{"formula": "Cu3Si", "sg": "Fm-3m", "xc": "r²SCAN+rVV10", "near-Fermi-level density of states (DOS, window half-width ≈ 0.2 eV) [states/eV per atom]": 0.212, "average Fermi velocity [10⁵ m/s]": 11.41}
{"formula": "NiAuCu3In", "sg": "P-6m2", "xc": "DFT (PBEsol)", "near-Fermi-level density of states (DOS, window half-width ≈ 0.2 eV) [states/eV per atom]": 0.386}
{"formula": "Au2PbSb", "sg": "P4/mmm", "case": "same cell size and shape as Au2SnSb", "xc": "DFT-LDA", "near-Fermi-level density of states (DOS, window half-width ≈ 0.2 eV) [states/eV per atom]": 0.432, "average Fermi velocity [10⁵ m/s]": 11.40}
{"formula": "CuOF", "sg": "C2/m", "xc": "r²SCAN+D3(BJ)", "remark": "doubtful", "near-Fermi-level density of states (DOS, window half-width ≈ 0.2 eV) [states/eV per atom]": 0.247, "spin polarization near the Fermi level [%]": -99.25}